First-principles data

r2SCAN meta-GGA gives Ge2 O8 Si1 Zr1 in Immm an energy per atom referenced to the Cmm2 atomic arrangement of 7.936 meV/atom.
PET-MAD-S 1.6 (machine-learned potential) predicts that BaCdPF in P4/nmm has an average volume per atom of 22.5 Å^3/atom.
DFT (PBE) gives Al1 Co1 Ni1 Ti1 in P4mm a magnetization M of 0.21 Bohr magnetons per atom.
r2SCAN+SOC predicts that WMoN2 in Pmm2 (+1.5% uniaxial strain along [100]) has a density of states within about 0.2 eV of the Fermi energy of 0.528 states/eV per atom and a Fermi velocity averaged over the Fermi surface of 5.270 10⁵ m/s.
DFT (PBEsol) predicts that Al1 Co2 Cu1 O4 in C2/m ((001) biaxial strain, ε∥ = +1.5%, ε⊥ = 0) has a density of states within about 0.2 eV of the Fermi energy of 0.346 states/eV per atom, a strain energy of 6.560 meV/atom and an average of the two in-plane principal stresses (tension taken as positive) of 7.212 GPa.
PET-OMat-S (machine-learned potential) predicts that B2 MnZn (-2.4% (001) biaxial strain) has a strain energy of -1.213 meV/atom and an average of the two in-plane principal stresses (tension taken as positive) of 1.020 GPa.
DFT (PBE) gives ordered Ba0.5Ca0.5F2 in R-3m (+1% (0001) biaxial strain) an average volume per atom of 17.5 Å^3/atom.
r2SCAN meta-GGA gives ordered W0.5Mo0.5O3 in P21 (-1% (001) biaxial strain) an average volume per atom of 13.9 Å^3/atom.
PET-OMat-S (machine-learned potential) gives TiNbC2 in Imma an energy per atom referenced to the R-3m atomic arrangement of 3.171 meV/atom.
DFT-LDA gives Hg3 Sb2 in Pn-3m an average volume per atom of 30.1 Å^3/atom.
DFT (PBE) gives As1 Ga1 In1 Sb1 in R3m a bulk modulus K of 46 GPa.
DFT-LDA predicts that C4 Ta3 Ti1 in Cmmm has a calculated bandgap energy of 0.00 eV.